When TmAgSi [P-62m] is calculated with r²SCAN, the enthalpy of formation is -0.64 eV/atom. When MnAl7F24 [P-1] is calculated with r2SCAN0, the enthalpy of formation is -3.85 eV/atom. When a (001) slab of Ti2Ta3Ni13Te2 [P-4m2] is calculated with BEEF-vdW, on RPBE's structures, the energy of adsorption E_ad of hydrogen at the BEEF-vdW level is -0.16 eV, the energy of adsorption E_ad of sulfur at the BEEF-vdW level is 1.35 eV and the E_ads(H) − E_ads(S) (BEEF-vdW) is -1.51 eV. When Na2Hf3N4 [R-3m] is calculated with PBEsol, the net magnetization is 0.00 Bohr magnetons per atom.